{"compound": "HgPb4S3Se2", "space_group": "I4mm, #107", "method": "revTPSS", "remark": "doubtful: it includes the strain energy of another functional's geometry", "formation energy [eV/atom]": -0.4}
{"compound": "AsLuSbY", "space_group": "R3m, #160", "method": "OFR2", "formation energy [eV/atom]": -1.4}